First-principles data

Crystal, Symmetry, System, Functional, Remark, Result
bixbyite Y₂O₃, -, "Y vacancy hopping, -3 charge state", RPA+ on HSE06's orbitals, not checked against measurements, "migration barrier (one hop, over the shortest distance, 3.52 Å) 3.13 eV"
C₁₃H₁₃AgN₄O₃S (1̄11), P1̄, "outermost layer half a layer of H, subsurface CH", r2SCAN+rVV10, -, surface energy 0.16 J/m²